DFT results

Within r²SCAN, an O atom (bonded to 2 In, 1 Ga and 1 Zn; 3.72 Å from the defect) at interstitial H (charge +1; as a hydroxyl; nearest metals Zn at 2.4 Å, Zn at 2.6 Å, In at 2.7 Å, Ga at 3.0 Å and In at 3.0 Å) in amorphous InGaZnO4 (cooled at 270 K/ps) (remark: such values missed their lab check; a learned potential made the glass; includes a lasting rearrangement of the glass) is found to have a ¹⁷O NMR quadrupolar coupling parameter C_Q of 1.84 MHz and an electric-field-gradient (EFG) asymmetry η of 0.77.